Simulation summary

With rev-vdW-DF2, we obtain for dissociation of adsorbed H₂ into 2 adsorbed H atoms on Mo(110) at a H precoverage of 10.7 nm⁻² (simulation cell of 1.12 nm² in the surface plane) a H–H separation in the transition state of the bond undergoing scission of 1.04 Å, a rigid-slab imaginary frequency at the first-order saddle point, given as a positive number of 416 1/cm, a q_ads(TS), net Bader charge of -0.29 e and a ZPE(TS) − ZPE(reactant state) of -0.07 eV.
Calculations on the dissociation step H₂(a) → 2 H(a) over Rh(111) with a Cp ligand density of 1.3 nm⁻² (simulation cell of 1.57 nm² in the surface plane) with rev-vdW-DF2 yield a H–H separation in the transition state of the bond undergoing scission of 1.10 Å, a rigid-slab imaginary frequency at the first-order saddle point, given as a positive number of 549 1/cm and a q_ads(TS), net Bader charge of -0.02 e.
With rev-vdW-DF2, we obtain for the reaction H2* + Cl* → HCl* + H* on Al-terminated θ-CuAl2(001) precovered with 9.6 Cl per nm² (1.46 nm² cell) (remark: the layer has a lower arrangement that the search missed; the barrier may be too high, as the path starts above the reactants' lowest state; the surface itself rearranges; may include a further rebuilding of the surface) a H–H separation in the transition state of the bond undergoing scission of 1.02 Å, a hydrogen-chlorine distance in the activated complex (bond being formed) of 1.55 Å, a rigid-slab imaginary frequency at the first-order saddle point, given as a positive number of 110 1/cm, a q_ads(TS), net Bader charge of -0.90 e and a ZPE(TS) − ZPE(reactant state) of 0.02 eV.
With rev-vdW-DF2, we obtain for the Langmuir–Hinshelwood step H₂* + Cl* → HCl* + H* on Ni/Si-terminated NiSi(111) a H–H separation in the transition state of the bond undergoing scission of 0.96 Å, a hydrogen-chlorine distance in the activated complex (bond being formed) of 1.62 Å, a rigid-slab imaginary frequency at the first-order saddle point, given as a positive number of 296 1/cm, a q_ads(TS), net Bader charge of -0.66 e and a ZPE(TS) − ZPE(reactant state) of 0.03 eV.
Calculations on the reaction H2* + Cl* → HCl* + H* on Al-terminated γ-TiAl(110) with rev-vdW-DF2 (remark: a lower path, on which other bonds change too, may exist) yield a H–H separation in the transition state of the bond undergoing scission of 1.55 Å, a hydrogen-chlorine distance in the activated complex (bond being formed) of 1.34 Å, a rigid-slab imaginary frequency at the first-order saddle point, given as a positive number of 414 1/cm, a q_ads(TS), net Bader charge of -0.82 e and a ZPE(TS) − ZPE(reactant state) of -0.01 eV.
Calculations on the reaction H2* + F* → HF* + H* on Si-terminated C49-TiSi2(021) (axes a < c < b) with rev-vdW-DF2 yield a H–H separation in the transition state of the bond undergoing scission of 0.85 Å, a hydrogen-fluorine distance in the activated complex (bond being formed) of 1.43 Å, a rigid-slab imaginary frequency at the first-order saddle point, given as a positive number of 451 1/cm, a q_ads(TS), net Bader charge of -0.72 e and a ZPE(TS) − ZPE(reactant state) of 0.06 eV.
Calculations on H₂* → 2 H* on EtCp-precovered Ir(111) (1.2 EtCp/nm²) (simulation cell of 1.61 nm² in the surface plane) with rev-vdW-DF2 (remark: the saddle is mainly another motion than the bond's breaking) yield a H–H separation in the transition state of the bond undergoing scission of 0.77 Å, a rigid-slab imaginary frequency at the first-order saddle point, given as a positive number of 381 1/cm, a q_ads(TS), net Bader charge of 0.01 e and a ZPE(TS) − ZPE(reactant state) of -0.01 eV.
With rev-vdW-DF2, we obtain for H₂* + Cl* → HCl* + H* on the silicon-terminated (110) surface of Mo₃Si a H–H separation in the transition state of the bond undergoing scission of 1.17 Å, a hydrogen-chlorine distance in the activated complex (bond being formed) of 1.47 Å, a rigid-slab imaginary frequency at the first-order saddle point, given as a positive number of 306 1/cm, a q_ads(TS), net Bader charge of -0.47 e and a ZPE(TS) − ZPE(reactant state) of -0.11 eV.
With rev-vdW-DF2, we obtain for the reaction H2* → 2 H* on Ru(0001) precovered with 1.3 dmpd per nm² (1.59 nm² cell, dmpd: 2,4-dimethylpentadienyl) a H–H separation in the transition state of the bond undergoing scission of 1.10 Å, a rigid-slab imaginary frequency at the first-order saddle point, given as a positive number of 617 1/cm, a q_ads(TS), net Bader charge of -0.14 e and a ZPE(TS) − ZPE(reactant state) of -0.05 eV.
Calculations on the reaction H2* + Cl* → HCl* + H* on Mo/Si-terminated tetragonal MoSi2(110) with rev-vdW-DF2 yield a H–H separation in the transition state of the bond undergoing scission of 1.67 Å, a hydrogen-chlorine distance in the activated complex (bond being formed) of 1.36 Å, a rigid-slab imaginary frequency at the first-order saddle point, given as a positive number of 25 1/cm, a q_ads(TS), net Bader charge of -0.43 e and a ZPE(TS) − ZPE(reactant state) of -0.06 eV.
With rev-vdW-DF2, we obtain for the reaction H2* → 2 H* on Si-terminated CoSi2(111) precovered with 16.1 Si per nm² (simulation cell of 1.12 nm² in the surface plane) a H–H separation in the transition state of the bond undergoing scission of 1.02 Å, a rigid-slab imaginary frequency at the first-order saddle point, given as a positive number of 1168 1/cm, a q_ads(TS), net Bader charge of -0.31 e and a ZPE(TS) − ZPE(reactant state) of -0.03 eV.
With rev-vdW-DF2, we obtain for the reaction H2* + I* → HI* + H* on Si-terminated TaSi2(10-12) a H–H separation in the transition state of the bond undergoing scission of 1.48 Å, a hydrogen-iodine distance in the activated complex (bond being formed) of 1.71 Å, a rigid-slab imaginary frequency at the first-order saddle point, given as a positive number of 324 1/cm, a q_ads(TS), net Bader charge of -0.61 e and a ZPE(TS) − ZPE(reactant state) of 0.01 eV.
With rev-vdW-DF2, we obtain for the reaction H2* → 2 H* on Ni(111) (remark: it probably has a faster way to split) a H–H separation in the transition state of the bond undergoing scission of 1.13 Å, a rigid-slab imaginary frequency at the first-order saddle point, given as a positive number of 769 1/cm, a q_ads(TS), net Bader charge of -0.10 e and a ZPE(TS) − ZPE(reactant state) of -0.10 eV.
With rev-vdW-DF2, we obtain for the reaction H₂* + Cl* → HCl* + H* on Si-terminated tetragonal WSi₂(112) a H–H separation in the transition state of the bond undergoing scission of 1.01 Å, a hydrogen-chlorine distance in the activated complex (bond being formed) of 1.60 Å, a rigid-slab imaginary frequency at the first-order saddle point, given as a positive number of 608 1/cm, a q_ads(TS), net Bader charge of -0.62 e and a ZPE(TS) − ZPE(reactant state) of 0.00 eV.
Calculations on the reaction H2* → 2 H* on Ni-terminated δ-Ni2Si(100) (axes b < a < c) with rev-vdW-DF2 yield a H–H separation in the transition state of the bond undergoing scission of 1.59 Å, a rigid-slab imaginary frequency at the first-order saddle point, given as a positive number of 624 1/cm, a q_ads(TS), net Bader charge of -0.21 e and a ZPE(TS) − ZPE(reactant state) of -0.10 eV.
Calculations on H₂* + Cl* → HCl* + H* on the silicon-terminated (111) surface of NiSi₂ with rev-vdW-DF2 yield a H–H separation in the transition state of the bond undergoing scission of 1.05 Å, a hydrogen-chlorine distance in the activated complex (bond being formed) of 1.55 Å, a rigid-slab imaginary frequency at the first-order saddle point, given as a positive number of 711 1/cm, a q_ads(TS), net Bader charge of -0.62 e and a ZPE(TS) − ZPE(reactant state) of 0.00 eV.
With rev-vdW-DF2, we obtain for the reaction H2* → 2 H* on Si-terminated TiSi(210) (axes b < c < a) a H–H separation in the transition state of the bond undergoing scission of 1.36 Å, a rigid-slab imaginary frequency at the first-order saddle point, given as a positive number of 867 1/cm, a q_ads(TS), net Bader charge of -0.64 e and a ZPE(TS) − ZPE(reactant state) of -0.14 eV.